Simulation summary

1. monoclinic IrCu5Al4 (010) [C2/m], 4.0 Å thick film: r²SCAN (remark: doubtful: it includes the strain energy of another functional's geometry) surface energy per unit area 1.51 J/m^2
2. monoclinic AuCu2Sn3 (100) [C2/m], 10.9 Å thick film: SevenNet-l3i5 (machine-learned potential) surface energy per unit area 0.46 J/m^2